Calculated properties

At the r²SCAN+rVV10 level, an uncharged 180° domain wall in an SnS-type monolayer of Pb2SeTe (Pb and Se above, Pb and Te below) (walls begun at an upper-metal row, 6 cells per period with two walls) (remark: not checked against measurements; the wall may be at a saddle, and functionals differ widely) shows a domain-wall energy per unit length (negative when stripes are favoured) of 6.95 meV/Å and a maximum polar displacement between domain walls normalized to the single-domain value of 0.68.

According to r²SCAN+rVV10, an uncharged 180° domain wall in an SnS-type monolayer of Pb2SSe (Pb and S above, Pb and Se below) (walls begun at an upper-metal row, 10 cells per period with two walls) (remark: not checked against measurements; the walls overlap; the wall may be at a saddle, and functionals differ widely) has a domain-wall energy per unit length (negative when stripes are favoured) of 2.89 meV/Å and a maximum polar displacement between domain walls normalized to the single-domain value of 0.84.

According to r²SCAN+rVV10, an uncharged 180° domain wall in an SnS-type monolayer of Sn2SeTe (Sn and Se above, Sn and Te below) (started between two rows, two walls per 6 cells) (remark: not checked against measurements; the wall may be at a saddle, and functionals differ widely) has a domain-wall energy per unit length (negative when stripes are favoured) of 38.69 meV/Å and a maximum polar displacement between domain walls normalized to the single-domain value of 0.90.